DFT results

crystal & system & theory & remark & result \\
\hline
dissociation step *CCHOH → *CHC + *OH on the (0001) facet of Ru & - & harmonic transition-state theory on RPBE//rev-vdW-DF2 & - & decadic logarithm of the forward rate coefficient in s⁻¹ at 200 °C 4.4; decadic logarithm of the forward rate coefficient in s⁻¹ at 300 °C 5.9; decadic logarithm of the forward rate coefficient in s⁻¹ at 400 °C 7.0; log10 of the reverse rate coefficient in s⁻¹ per surface site at 300 °C, for unit coverages of the reacting species 3.3 \\
reaction PhEt* → cyclo[C(CHCH3)CHCHCHCHCH]* + H* on Mo(111) & PhEt: ethylbenzene & harmonic transition-state theory on optB88-vdW//rev-vdW-DF2 & the same calculation in rev-vdW-DF2 missed its lab check on barriers & decadic logarithm of the forward rate coefficient in s⁻¹ at 200 °C 10.9; decadic logarithm of the forward rate coefficient in s⁻¹ at 300 °C 11.3; decadic logarithm of the forward rate coefficient in s⁻¹ at 400 °C 11.5; log10 of the reverse rate coefficient in s⁻¹ per surface site at 300 °C, for unit coverages of the reacting species 6.2; log10 of the reaction probability per incident gas molecule at 300 °C 0.0 \\